Simulation summary

When LiO(112̄0) with a Dy₂O₃(110) overlayer is calculated with r2SCAN+rVV10 with HSE06 band edges (remark: 4f levels left out), the valence band step from LiO to Dy₂O₃ is -0.09 eV and the conduction band step from LiO to Dy₂O₃ is 1.04 eV.
When an Al(100)/Ti₂GaN(101̄1) stack is calculated with r2SCAN+rVV10, the work of separation W_sep is 2.53 J/m², the minimum interfacial distance is 2.07 Å and the work function difference (Al minus Ti₂GaN) is 0.41 eV.
When Ge(111) with a CaF₂(111) overlayer is calculated with r2SCAN+rVV10 with HSE06 band edges, the valence band step from Ge to CaF₂ is -4.77 eV and the conduction band step from Ge to CaF₂ is 4.05 eV.
When F-43m SiC(111)B on P63/mmc MoS2(0001) is calculated with r2SCAN+rVV10 with HSE06 band edges, the valence band step from MoS₂ to SiC is -0.08 eV and the conduction band step from MoS₂ to SiC is 0.69 eV.
When an YScO₃(100)/CaF₂(110) stack is calculated with r2SCAN+rVV10, the work of separation W_sep is 1.19 J/m², the minimum interfacial distance is 2.17 Å and the interface dipole (ID) is 1.96 eV.
We ran r2SCAN+rVV10 on a ThN(100)/monoclinic HfZrO₄(001) [ferroelectric hafnia (100)] stack (remark: this method failed a lab check: work of separation) and found that its work of separation W_sep is 2.65 J/m².
We ran r2SCAN+rVV10 with HSE06 band edges on Sr₂Ru₃O₁₀(100)/AlInN₂(010) [wurtzite (10-10)] (remark: this method failed a lab check: a barrier's change between two metals on one substrate) and found that its barrier height Φ_Bn is 1.94 eV and its barrier height Φ_Bp is 0.58 eV.
When a WSe₂/BiOI heterobilayer is calculated with r2SCAN+rVV10, the interfacial binding energy (E_b) is 14.03 meV/Å^2, the interfacial distance is 3.66 Å and the interfacial dipole shift is 0.045 eV.